Computed values

| formula | system | method | remark | result |
|---|---|---|---|---|
| gaseous SbCl2(NHtBu)⁺ | doublet, cation of: (tert-butylamido)dichloroantimony | ωB97X-D3(BJ) | the ion is at best metastable | shortest distance from the central antimony atom to a ligand chlorine atom 2.290 angstrom; longest Sb–Cl distance from the central atom to a ligand 2.297 angstrom; Sb–N distance 2.153 angstrom; ∠Cl–Sb–Cl 99 degrees; angle between the Sb–Cl and Sb–N bonds 89 degrees |
| gaseous SbCl3(py)⁻ | doublet, in loosely held pieces, anion of: trichloro(pyridine)antimony | ωB97X-D3(BJ) | - | distance between the closest pair of antimony and chlorine atoms 2.370 angstrom; Sb–N distance 6.248 angstrom |